Simulation summary

| compound | symmetry | functional | line resistivity at 8 nm linewidth and 300 K (square cross-section, r2SCAN) [μΩ·cm] |
|---|---|---|---|
| PtSi2 | #58 | r²SCAN | 27.2 |
| Ta4CN | C2/m | r²SCAN | 24.4 |
| Hf3CN2 | #71 | r²SCAN | 18.1 |
| ZrNb2C3 | P-3m1 | r²SCAN | 42.2 |